DFT results

Within TPSS, WSe3 [P4/ncc] (remark: doubtful: it includes the strain energy of another functional's geometry) is found to have a ΔE relative to P4̄21m of -98.65 meV atom⁻¹.
tetragonal O₃W [P4/ncc] was studied in SevenNet-0 (machine-learned potential), where its ΔE relative to P4̄21m equals -0.03 meV atom⁻¹.
O₄TiV [I4̄m2] (started as Pmn21) was studied in LDA (remark: doubtful: it includes the strain energy of another functional's geometry), where its ΔE relative to P4̄21m equals 26.75 meV atom⁻¹.